Crystal	Space group	Case	Theory	Remark	Result
Zr₂AgAl	I4/mmm	-	PBEsol	doubtful	resistivity times mean free path, ρλ (along c) 14.89 10⁻¹⁶ Ω m²
AgCu₂Sn₂	P6̄m2	-	r2SCAN	-	resistivity times mean free path, ρλ (along c) 11.68 10⁻¹⁶ Ω m²
Ti2Zn	P63/mmc	on the lattice of Ti2Al	r2SCAN	doubtful: the cells may be in different spin or electronic states, so their differences needn't come from the stated change	resistivity times mean free path, ρλ (along c) 33.53 10⁻¹⁶ Ω m²
Nb₂AlC	R3̄m	-	r2SCAN	-	resistivity times mean free path, ρλ (along c) 13.15 10⁻¹⁶ Ω m²
Ni₃Ga₂Al	P4/mmm	-	r2SCAN	-	resistivity times mean free path, ρλ (along c) 8.185 10⁻¹⁶ Ω m²
AlB2-type MgB2	P6/mmm	-	r2SCAN	-	resistivity times mean free path, ρλ (along c) 11.05 10⁻¹⁶ Ω m²
LaYPd2Ga2	P-3m1	on the lattice of LaScPd2Ga2	r2SCAN	-	resistivity times mean free path, ρλ (along c) 12.66 10⁻¹⁶ Ω m²
Ca2PtSn	P4/mmm	-	PBEsol	-	resistivity times mean free path, ρλ (along c) 29.08 10⁻¹⁶ Ω m²; Poisson's ratio (Hill average) 0.281; longitudinal speed of sound in a polycrystal 3.604 km/s; transverse speed of sound in a polycrystal 1.990 km/s; elastic Debye temperature 229.9 K
NiIr₅	P6̄m2	keeping the NiCu₅ lattice	PBEsol	-	resistivity times mean free path, ρλ (along c) 4.657 10⁻¹⁶ Ω m²
RuNiCu4	P4/mmm	-	r2SCAN	-	resistivity times mean free path, ρλ (along c) 15.73 10⁻¹⁶ Ω m²
Pt₄GeSi	P4mm	-	r2SCAN	-	resistivity times mean free path, ρλ (along c) 45.40 10⁻¹⁶ Ω m²
CaTiGa	P4/nmm	keeping the CaScGa lattice	PBEsol	-	resistivity times mean free path, ρλ (along c) 61.06 10⁻¹⁶ Ω m²